DFT results

compound  symmetry  case  theory  remark  result  experiment
Pb3ZrTi2O9  Pmm2, no. 25  (100) surface plane  r2SCAN  -  specific surface energy 0.85 J/m2  -
Ag2GeTe2S  Cmc21, no. 36  neutral silver vacancy (V_Ag), Ag-rich limit  r2SCAN+rVV10  -  ΔEf 0.26 eV  -
Hf4NiGe4  Pnma  (021) surface, no spin  PBEsol  -  specific surface energy 1.64 J/m2  -
MgCd3S4  P-43m, no. 215  indium-on-cadmium substitution (In_Cd)  a hydrogen-like model (on r2SCAN+rVV10's band mass)  a hydrogen-like estimate  donor energy level below the bottom of the conduction band 0.04 eV; ionisation energy of the defect's deepest level with respect to the closer band edge 0.04 eV  -
CaAl5  P6/mmm, no. 191  -  r2SCAN  -  atomic volume 19.7 A^3/atom  -
Zr48CoSi15  P1  -  LDA  -  heat of formation -0.57 eV/atom  -
HfTi3C4  Pm-3m, no. 221  (100) surface plane  r2SCAN  on the HfTiC2 side of (100), O next to Hf, H to C and Hf  energy barrier for H2O dissociation from the molecularly adsorbed state (r²SCAN) 0.39 eV; transition-state (TS) energy for H2O splitting at the r2SCAN level -0.326 eV  -
Nb3Ni2  I4/mmm  -  r2SCAN  −0.65 eV on another face  r2SCAN-calculated hydrogen adsorption energy ΔE_H -1.12 eV  -
Y2Zr2N3  C2/m, no. 12  -  r2SCAN  -  crystallographic density Dx 6.16 g/cm^3; energy relative to competing phases 43 meV per atom; cohesion energy 6.53 eV/atom; DOS at EF 0.34 per eV per atom  -
MgMn2O(PO4)2  Pnma  -  r2SCAN+U  the magnetic order is undecided  net magnetic moment μ 0.57 μB/atom  -
Sc2Mg2Pd  I4/mmm, no. 139  (001) surface plane  r2SCAN  -  work function 3.04 eV  -
scandium tellurate  P321, no. 150  -  an optimally tuned hybrid (PBE-based, with a spin-orbit correction)  -  theoretical smallest vertical gap minus fundamental gap at the optimally tuned hybrid level 0.10 eV  -
Ag8CdZn15B8O32  I-4, no. 82  -  r2SCANh  -  net magnetic moment μ 0.00 μB/atom  -
BaMg4Si3  P4/mmm  -  PBEsol  -  shear modulus 44 GPa; modulus of elasticity 104 GPa  -
HgInSbTe  R3m, no. 160  elements: metals  r2SCAN+rVV10  -  lowest antisite pair formation energy 0.15 eV  -
Lu5Ga3  P63/mcm, no. 193  (10-10) surface plane  r2SCAN  -  specific surface energy 1.33 J/m2  -
CuMgO2  Cmme, no. 67  -  r2SCAN  -  heat of formation -1.85 eV/atom  -
monoclinic LiYO2  -  -  HSE06  -  theoretical Eg 5.80 eV  -
β-gallium monosulfide  P63/mmc, no. 194  -  r2SCAN+rVV10  -  E_exf per unit area 15.4 meV Å⁻²  -
GdSiCl  P-3m1  -  r2SCAN+rVV10  -  max. atomic moment 7.03 μ_B; volume magnetization μ0M 0.00 T; abs(P(EF)) 0.00 %; energy advantage of parallel spin alignment over the best alternative arrangement -21 meV per magnetic atom  -
barium triselenide  P-421m, no. 113  -  r2SCAN+rVV10  -  crystallographic density Dx 5.49 g/cm^3; energy relative to competing phases -42 meV per atom; cohesion energy 3.84 eV/atom  density = 5.52 g/cm³ (BaS3 type, X-ray powder diffraction)
Hf7ZrO16  I-4m2  (101) surface  r2SCAN  about 0.6 eV more on a face of like energy  electron affinity at the semilocal level 2.48 eV; ionisation potential from a semi-local functional 7.58 eV  -
InCrO3  R3c, no. 161  -  r2SCAN+rVV10  -  atomic volume 10.9 A^3/atom  -
Hf5Zr2N2  C2/m, no. 12  (20-3) surface plane  r2SCAN  -  work function 3.60 eV  -
ZrNi4Ge2  P42/mnm, no. 136  (310) surface plane, NM calculation  r2SCAN  -  specific surface energy 2.00 J/m2  -
CuPt5Se8  F-43m, no. 216  -  r2SCAN  -  heat of formation -0.35 eV/atom  -
MnTiSe4  P2/m, no. 10  -  r2SCAN+rVV10  -  atomic volume 21.7 A^3/atom  -
Tc3Si  P4/mmm  -  r2SCAN  -  shear modulus 135 GPa; modulus of elasticity 351 GPa  -
Mn5B3  I4/mcm, no. 140  (001) surface plane  r2SCAN  -  adsorption energy of intact H2O (r²SCAN) -0.71 eV  -
Ta3Nb2Re  Cmmm  -  r2SCAN+rVV10  -  heat of formation -0.18 eV/atom  -
TlCuHfSe3  Cmcm, no. 63  -  r2SCAN+rVV10  -  atomic volume 23.2 A^3/atom  -
YMgZn  P-62m  (21-30) surface  r2SCAN  -  specific surface energy 1.24 J/m2  -